HSE run on cubic GaAs, V_Ga-S_As complex, charge -1, spin 1/2, about Cs symmetry, nucleus: As with 4 Ga at 2.45 to 2.50 Å, 4.17 Å from the atom with the most spin, mean of 2 alike (remark: the isotropic part lacks core polarization; in a test radical the isotropic part was over 25% off the all-electron value) finished: ⁷⁵As isotropic hyperfine coupling constant a_iso = 19.5 MHz, ⁷⁵As anisotropic HFCC (A∥ − A_iso)/2 = 16.2 MHz